| crystal | case | functional | remark | vacuum level (VL) offset of the +P face with respect to the −P face [eV] |
|---|---|---|---|---|
| free-standing (111) slab of polar orthorhombic (Pca21) HfO₂ with 3 cation layers | polar axis [001], adsorbed species: OH⁻ (positive face) and H⁺ (negative face), 1 each per 45 Å² | r2SCAN on r2SCAN+rVV10 geometries | not checked against measurements; sensitive to the arrangement of H | 0.39 |